Relaxed structures from a DFT study of Sc on Cd's site in CdTe (F-43m)

They can include metastable forms, forms that only their symmetry keeps from distorting, and reference structures, such as a clean host or a free molecule. Many lattices were held, and may come from another functional. Learned potentials proposed many of the starting structures, and made any amorphous part.

A supercell with the defect (107 Cd, 1 Sc and 108 Te atoms, charge +1), relaxed in r2SCAN:
216
Lattice="0 0 19.6721 0 19.6724 0 -19.6724 0 0" pbc="T T T"
Cd -13.092 0 0
Cd -6.581 0 0
Cd -9.836 3.285 0
Cd -3.306 3.306 0.032
Cd -13.115 6.558 0
Cd -6.558 6.558 0.001
Cd 0 6.58 0
Cd -16.388 9.836 0
Cd -9.836 9.837 0.001
Cd -3.285 9.837 0
Cd -13.115 13.115 0.002
Cd -6.558 13.115 -0.001
Cd 0.001 13.092 0.001
Cd -16.367 16.367 0.033
Cd -9.836 16.388 0
Sc -19.67 19.67 0.002
Te -18.051 1.623 1.621
Te -11.47 1.641 1.641
Te -4.929 1.637 1.636
Te -14.759 4.912 1.643
Te -8.197 4.92 1.639
Te -1.637 4.929 1.637
Te -18.032 8.202 1.641
Te -11.477 8.195 1.639
Te -4.919 8.197 1.639
Te -14.753 11.475 1.639
Te -8.195 11.477 1.639
Te -1.641 11.47 1.641
Te -18.036 14.744 1.637
Te -11.475 14.753 1.639
Te -4.913 14.759 1.643
Te -14.743 18.035 1.637
Te -8.202 18.031 1.641
Te -1.623 18.051 1.62
Cd -9.836 0.001 3.284
Cd -3.307 0.036 3.306
Cd -13.107 3.279 3.278
Cd -6.568 3.288 3.287
Cd -0.036 3.307 3.306
Cd -16.394 6.565 3.278
Cd -9.837 6.56 3.28
Cd -3.287 6.568 3.287
Cd -13.113 9.836 3.28
Cd -6.56 9.837 3.28
Cd 0 9.836 3.284
Cd -16.385 13.105 3.287
Cd -9.835 13.113 3.28
Cd -3.278 13.107 3.279
Cd -19.64 16.367 3.305
Cd -13.105 16.385 3.287
Cd -6.565 16.394 3.278
Cd -16.367 19.639 3.305
Te -14.76 1.642 4.913
Te -8.196 1.639 4.92
Te -1.637 1.637 4.93
Te -18.03 4.912 4.913
Te -11.476 4.917 4.918
Te -4.918 4.918 4.918
Te -14.755 8.196 4.918
Te -8.197 8.197 4.918
Te -1.638 8.196 4.92
Te -18.034 11.476 4.92
Te -11.475 11.475 4.918
Te -4.917 11.476 4.918
Te -14.753 14.754 4.919
Te -8.195 14.755 4.918
Te -1.643 14.76 4.913
Te -18.035 18.036 4.929
Te -11.475 18.034 4.92
Te -4.912 18.03 4.913
Cd -13.115 -0.001 6.557
Cd -6.557 0.001 6.558
Cd 0 -0.001 6.58
Cd -16.394 3.278 6.565
Cd -9.837 3.28 6.56
Cd -3.288 3.288 6.568
Cd -13.114 6.558 6.558
Cd -6.56 6.56 6.56
Cd 0 6.557 6.558
Cd -16.393 9.836 6.559
Cd -9.836 9.836 6.558
Cd -3.28 9.837 6.56
Cd -13.112 13.112 6.56
Cd -6.558 13.114 6.559
Cd 0.001 13.115 6.557
Cd -16.385 16.385 6.567
Cd -9.835 16.393 6.56
Cd -3.279 16.394 6.566
Te -18.031 1.641 8.202
Te -11.477 1.638 8.195
Te -4.92 1.639 8.197
Te -14.755 4.917 8.196
Te -8.197 4.918 8.197
Te -1.638 4.92 8.197
Te -18.033 8.195 8.195
Te -11.476 8.196 8.196
Te -4.918 8.197 8.197
Te -14.754 11.475 8.197
Te -8.196 11.475 8.197
Te -1.638 11.478 8.195
Te -18.033 14.753 8.197
Te -11.475 14.754 8.197
Te -4.917 14.755 8.197
Te -14.753 18.034 8.197
Te -8.195 18.034 8.195
Te -1.641 18.031 8.203
Cd -16.388 0 9.836
Cd -9.836 0 9.836
Cd -3.285 0.001 9.836
Cd -13.112 3.28 9.835
Cd -6.561 3.28 9.837
Cd 0 3.284 9.836
Cd -16.392 6.56 9.835
Cd -9.837 6.559 9.836
Cd -3.28 6.561 9.837
Cd -13.114 9.836 9.836
Cd -6.559 9.837 9.836
Cd 0 9.837 9.836
Cd -16.392 13.113 9.836
Cd -9.837 13.114 9.836
Cd -3.28 13.113 9.835
Cd -13.112 16.392 9.836
Cd -6.56 16.392 9.836
Cd 0 16.388 9.836
Te -14.753 1.638 11.476
Te -8.195 1.638 11.477
Te -1.641 1.641 11.471
Te -18.033 4.919 11.476
Te -11.475 4.918 11.475
Te -4.918 4.918 11.476
Te -14.754 8.197 11.475
Te -8.197 8.197 11.476
Te -1.638 8.195 11.477
Te -18.033 11.477 11.477
Te -11.476 11.475 11.475
Te -4.918 11.475 11.475
Te -14.754 14.754 11.476
Te -8.197 14.754 11.475
Te -1.638 14.753 11.476
Te -18.03 18.031 11.47
Te -11.477 18.033 11.477
Te -4.92 18.034 11.476
Cd -13.115 0.001 13.115
Cd -6.558 0 13.115
Cd 0 0 13.092
Cd -16.385 3.288 13.104
Cd -9.836 3.281 13.112
Cd -3.279 3.279 13.107
Cd -13.112 6.561 13.112
Cd -6.559 6.559 13.113
Cd 0.001 6.558 13.115
Cd -16.392 9.837 13.112
Cd -9.837 9.837 13.113
Cd -3.28 9.836 13.112
Cd -13.114 13.114 13.114
Cd -6.56 13.112 13.112
Cd 0 13.115 13.115
Cd -16.393 16.394 13.106
Cd -9.837 16.392 13.112
Cd -3.288 16.385 13.104
Te -18.035 1.637 14.743
Te -1.637 18.036 14.743
Te -11.475 1.639 14.753
Te -4.913 1.643 14.759
Te -14.754 4.918 14.754
Te -8.197 4.918 14.754
Te -1.643 4.913 14.759
Te -18.033 8.197 14.753
Te -11.475 8.197 14.754
Te -4.918 8.197 14.754
Te -14.754 11.476 14.755
Te -8.197 11.475 14.754
Te -1.638 11.475 14.753
Te -18.028 14.759 14.759
Te -11.476 14.754 14.755
Te -4.918 14.754 14.754
Te -14.759 18.029 14.759
Te -8.197 18.034 14.753
Cd -16.365 0.035 16.365
Cd -9.837 0.001 16.387
Cd -19.638 3.306 16.366
Cd -13.104 3.288 16.385
Cd -6.566 3.28 16.393
Cd -16.385 6.568 16.385
Cd -9.836 6.561 16.392
Cd -3.279 6.566 16.393
Cd -13.113 9.837 16.392
Cd -6.561 9.836 16.392
Cd 0 9.836 16.388
Cd -16.393 13.107 16.394
Cd -9.837 13.112 16.392
Cd -3.288 13.104 16.384
Cd -13.107 16.393 16.394
Cd -6.568 16.385 16.384
Cd -0.035 16.364 16.364
Cd -3.306 19.639 16.366
Te -14.742 1.637 18.035
Te -8.202 1.641 18.031
Te -18.036 4.929 18.035
Te -11.476 4.92 18.034
Te -4.913 4.913 18.029
Te -14.753 8.196 18.034
Te -8.195 8.195 18.034
Te -1.641 8.202 18.031
Te -18.031 11.47 18.031
Te -11.477 11.477 18.034
Te -4.92 11.475 18.034
Te -1.637 14.742 18.035
Te -14.759 14.759 18.03
Te -8.196 14.753 18.034
Te -11.47 18.031 18.031
Te -4.93 18.036 18.035
Te -18.051 18.051 18.048
Te -1.619 1.619 18.052
Cd -16.366 3.307 19.637
Cd -3.308 16.365 19.635
